Calculated properties

rev-vdW-DF2 predicts that the elementary step CHC(CH)O* + O* → CHC(C)O* + OH* on Ru(10$\bar{1}$5) has a C-H bond length in the transition state (breaking bond) of 1.40 Å, a length of the forming H-O bond in the transition state of 1.22 Å, a magnitude of the imaginary frequency at the transition state in the rigid-slab approximation of 1465 1/cm, a net Bader charge of the adsorbate at the transition state of -1.69 e and a zero-point vibrational energy correction to the forward reaction barrier of -0.14 eV.

rev-vdW-DF2 predicts that the loss of one H atom from adsorbed C$_2$H$_4$ to the Mo(110) surface, leaving CH$_2$CH* and H* has a C-H bond length in the transition state (breaking bond) of 1.61 Å, a magnitude of the imaginary frequency at the transition state in the rigid-slab approximation of 962 1/cm, a net Bader charge of the adsorbate at the transition state of -1.02 e and a zero-point vibrational energy correction to the forward reaction barrier of -0.15 eV.